Task: estimate the PBE result for a sheet of ordered WS0.5Se1.5 (remark: doubtful).
Answer: conduction band minimum below the vacuum level 3.78 eV

Task: estimate the PBE result for rhombohedral ScBiAl2O6 (space group R3, No. 146) (+1.6% [1-100] uniaxial strain, lateral dimensions fixed).
Answer: electron effective mass m* 0.65 m₀

Task: estimate the PBE+U result for orthorhombic Sr2LaNi4O8 (space group Amm2, No. 38).
Answer: unit cell dimension a 3.848 angstrom, lattice parameter b 3.996 angstrom and length of lattice vector c 26.93 angstrom

Task: estimate the PET-OMat-S (machine-learned potential) result for Y2MnFePb2 (space group P-4m2).
Answer: enthalpy of formation -0.15 eV per atom

Q: What does PBEsol give for tetragonal ordered In0.25Ga0.25Al0.5N (space group P-42m, No. 111) (ε_[001] = +0.8%, uniaxial)?
A: The average transverse strain is -0.287 %.

Task: estimate the rev-vdW-DF2 result for orthorhombic Cu2SeBr2 (space group Pmmm, No. 47) (at 2 GPa).
Answer: N(E) within ~0.2 eV of EF 0.797 states/eV per atom

Task: estimate the r2SCAN result for tetragonal MgTaNbO6 (space group P-421m, No. 113) (under biaxial strain of -3% in the (100) plane).
Answer: electron effective mass m* 1.42 m₀

Task: estimate the PBEsol result for monoclinic Sc2In3GaN6 (space group Cm, No. 8) (under biaxial strain of -1.2% in the (001) plane) (remark: doubtful).
Answer: reciprocal of the direction-averaged inverse hole effective mass 0.876 m₀

Task: estimate the PBEsol result for tetragonal Pb3Zr2S7 (space group I4/mmm, No. 139) (remark: doubtful: the gap is so narrow that the bands may be inverted).
Answer: reciprocal of the direction-averaged inverse hole effective mass 0.875 m₀

Task: estimate the MACE-MPA-0 (machine-learned potential) result for HfSiC2 (space group P3m1) (-2% uniaxial strain along [0001]) (remark: doubtful: it relaxed to a cell whose proportions differ from the given one's by over 8%).
Answer: E_strain 2.507 meV atom⁻¹ and longitudinal stress in uniaxial tension (+) or compression (−) -3.374 GPa

Task: estimate the LDA result for a sheet of Al2SeS.
Answer: conduction band minimum below the vacuum level 4.06 eV

Q: What does PET-OMat-S (machine-learned potential) give for trigonal PbZnS2 (space group P3m1, No. 156) (remark: without LO-TO splitting)?
A: The highest Γ-point phonon frequency is 293 cm⁻¹.